At the GGA-PBEsol level, Zn migration by the interstitial mechanism in rhombohedral LaAlO3 in R-3c (path: the lowest for long-range travel, charge +2) (remark: rough, as the host's stress is far from linear; not checked against measurements) shows a migration volume (positive if pressure raises the barrier) of 3.2 Å^3, a rate of change of the diffusion barrier with equibiaxial tensile strain in the (001) plane of -220 meV/%, a min. dE_m/dε over orientations (uniaxial stress ∥ [100], tensile ε > 0) of -330 meV/% and an upper limit over orientations of the slope of hopping barrier versus tensile strain, uniaxial loading along [100] of 123 meV/%.

According to r2SCAN meta-GGA, Ag interstitial migration in cubic scandium oxide in No. 206 (path: the lowest for long-range travel, charge +1) (remark: a rival form or path lies close; not checked against measurements) has a migration volume (positive if pressure raises the barrier) of 3.8 Å^3, a dE_m/dε for in-plane biaxial strain, (001) plane (ε > 0 in tension, min. over orientations) of -62 meV/%, a dE_m/dε for in-plane biaxial strain, (001) plane (ε > 0 in tension, max. over orientations) of -23 meV/%, a min. dE_m/dε over orientations (uniaxial stress ∥ [110], tensile ε > 0) of -70 meV/% and an upper limit over orientations of the slope of hopping barrier versus tensile strain, uniaxial loading along [110] of 53 meV/%.

At the DD-r2SCAN level, Sn interstitial migration in fluorite calcium fluoride (path: the lowest for long-range travel, charge 0) (remark: depends on the cell's size; a rival form or path lies close; not checked against measurements) shows a migration volume (positive if pressure raises the barrier) of 6.9 Å^3, a dE_m/dε for in-plane biaxial strain, (001) plane (ε > 0 in tension, min. over orientations) of -129 meV/%, a dE_m/dε for in-plane biaxial strain, (001) plane (ε > 0 in tension, max. over orientations) of 14 meV/%, a min. dE_m/dε over orientations (uniaxial stress ∥ [110], tensile ε > 0) of -165 meV/% and an upper limit over orientations of the slope of hopping barrier versus tensile strain, uniaxial loading along [110] of 93 meV/%.

According to HSE06 hybrid DFT, Hf interstitial migration in wurtzite beryllium oxide (path: the lowest for long-range travel within one plane, charge +4) (remark: a rival form or path lies close; not checked against measurements) has a migration volume (positive if pressure raises the barrier) of 1.2 Å^3, a rate of change of the diffusion barrier with equibiaxial tensile strain in the (001) plane of 204 meV/%, a min. dE_m/dε over orientations (uniaxial stress ∥ [100], tensile ε > 0) of -15 meV/% and an upper limit over orientations of the slope of hopping barrier versus tensile strain, uniaxial loading along [100] of 144 meV/%.

According to GGA-PBEsol, diffusion of the Sn_{Zn}-V_{Zn} complex in sphalerite (zinc sulfide) (path: the lowest for long-range travel, charge 0) (remark: a rival form or path lies close; not checked against measurements) has a migration volume (positive if pressure raises the barrier) of 3.7 Å^3, a dE_m/dε for in-plane biaxial strain, (001) plane (ε > 0 in tension, min. over orientations) of -42 meV/%, a dE_m/dε for in-plane biaxial strain, (001) plane (ε > 0 in tension, max. over orientations) of 40 meV/%, a min. dE_m/dε over orientations (uniaxial stress ∥ [110], tensile ε > 0) of -22 meV/% and an upper limit over orientations of the slope of hopping barrier versus tensile strain, uniaxial loading along [110] of 41 meV/%.

According to RPBE, diffusion of the Pt_{W}-V_{W} complex in tungsten (W) (path: the lowest for long-range travel) (remark: the same calculation in PBEsol missed its lab check) has a migration volume (positive if pressure raises the barrier) of 1.3 Å^3, a dE_m/dε for in-plane biaxial strain, (110) plane (ε > 0 in tension, min. over orientations) of -77 meV/%, a dE_m/dε for in-plane biaxial strain, (110) plane (ε > 0 in tension, max. over orientations) of 40 meV/%, a min. dE_m/dε over orientations (uniaxial stress ∥ [100], tensile ε > 0) of -17 meV/% and an upper limit over orientations of the slope of hopping barrier versus tensile strain, uniaxial loading along [100] of 2 meV/%.

According to r2SCAN meta-GGA, Pt interstitial migration in sinoite (disilicon dinitride oxide) (path: the lowest for long-range travel along one line, charge 0) (remark: a rival form or path lies close; not checked against measurements) has a migration volume (positive if pressure raises the barrier) of 2.1 Å^3, a rate of change of the diffusion barrier with equibiaxial tensile strain in the (001) plane of -36 meV/% and a change in migration barrier per unit tensile strain, uniaxial stress along [100] of 15 meV/%.

According to r2SCAN meta-GGA, Ti interstitial migration in alpha-quartz germanium dioxide (path: the lowest for long-range travel along one line, charge +4) (remark: a rival form or path lies close; not checked against measurements) has a migration volume (positive if pressure raises the barrier) of 1.2 Å^3, a rate of change of the diffusion barrier with equibiaxial tensile strain in the (001) plane of -1 meV/%, a min. dE_m/dε over orientations (uniaxial stress ∥ [100], tensile ε > 0) of -46 meV/% and an upper limit over orientations of the slope of hopping barrier versus tensile strain, uniaxial loading along [100] of 25 meV/%.